First-principles data

r2SCAN (VASP) gives O_ads on Ru(0001) covered with one monolayer of Pd and then dosed with 1 L of O2 at 450 K a differential adsorption energy of atomic oxygen at the coverage reached of -0.91 eV and an average O adsorption energy of -0.91 eV. r2SCAN (VASP) predicts that O_ads on Ru(0001) covered with one monolayer of Rh and then dosed with 250 L of O2 at 200 K has a differential adsorption energy of atomic oxygen at the coverage reached of -1.16 eV and an average O adsorption energy of -1.84 eV. BEEF-vdW (VASP) gives O_ads on Pt(111) covered with one monolayer of Rh and then dosed with 300 L of O2 at 600 K a differential adsorption energy of atomic oxygen at the coverage reached of -1.44 eV and an average O adsorption energy of -1.82 eV. the mean of r2SCAN and BEEF-vdW gives O/Ta(110) after exposure to 100 L of O2 at 400 K (remark: a saddle wasn't confirmed) a differential adsorption energy of atomic oxygen at the coverage reached of -3.79 eV and an average O adsorption energy of -4.52 eV. BEEF-vdW (VASP) gives O/Co(0001) after exposure to 30 L of O2 at 200 K a differential adsorption energy of atomic oxygen at the coverage reached of -2.04 eV and an average O adsorption energy of -2.27 eV. the mean of r2SCAN and BEEF-vdW gives O_ads on Ru(0001) covered with one monolayer of Pt and then dosed with 1 L of O2 at 350 K a differential adsorption energy of atomic oxygen at the coverage reached of -0.37 eV and an average O adsorption energy of -0.31 eV. BEEF-vdW (VASP, runs: 64) gives O_ads on W(110) covered with one monolayer of Mo and then dosed with 1.38 L of O2 at 300 K a differential adsorption energy of atomic oxygen at the coverage reached of -3.84 eV and an average O adsorption energy of -4.00 eV. the mean of r2SCAN and BEEF-vdW gives O/Zr(0001) after exposure to 30 L of O2 at 300 K (remark: a bulk oxide is more stable) a differential adsorption energy of atomic oxygen at the coverage reached of -4.82 eV and an average O adsorption energy of -5.69 eV. the mean of r2SCAN and BEEF-vdW gives O_ads on Pt(111) covered with one monolayer of Pd and then dosed with 1 L of O2 at 700 K (remark: a saddle wasn't confirmed) a differential adsorption energy of atomic oxygen at the coverage reached of -1.26 eV and an average O adsorption energy of -1.25 eV. r2SCAN (VASP) gives O_ads on Ir(111) covered with one monolayer of Rh and then dosed with 7 L of O2 at 600 K a differential adsorption energy of atomic oxygen at the coverage reached of -2.12 eV and an average O adsorption energy of -2.14 eV. BEEF-vdW (VASP) predicts that O/Re(0001) after exposure to 3 L of O2 at 200 K has a differential adsorption energy of atomic oxygen at the coverage reached of -2.98 eV and an average O adsorption energy of -3.17 eV. the mean of r2SCAN and BEEF-vdW gives O/Nb(110) after exposure to 300 L of O2 at 600 K (remark: a bulk oxide is more stable) a differential adsorption energy of atomic oxygen at the coverage reached of -3.55 eV and an average O adsorption energy of -4.30 eV.